Simulation summary

| Crystal | Space group | Case | Theory | Remark | vF (Fermi-surface average) [×10⁵ m/s] |
|---|---|---|---|---|---|
| La3MgBi5 | P63/mcm | r2SCAN structure | r²SCAN | without dispersion, so weakly bound layers or chains may lie too far apart | 4.36 |